r2SCAN-D4//ωB97X-D3(BJ) run on gaseous Zr(OMe)4(OH2), name: aquatetramethoxozirconium (remark: not checked against measurements) finished: first vertical ionization energy = 8.48 eV, IE_ad = 8.04 eV
rev-vdW-DF2 run on substitutional N on the S site in a freestanding pentagonal PdS2 monolayer finished: lowest-energy charge state for a mid-gap Fermi level = 0.00 e
r2SCAN + SOC run on AuPb2 in I4/mcm, r2SCAN structure finished: average Fermi velocity = 8.30 ×10⁵ m/s
optB86b-vdW on r2SCAN geometries run on titanium in P6_3/mmc, hexagonal, V_Ti^× (remark: not checked against measurements) finished: formation energy E_f = 2.18 eV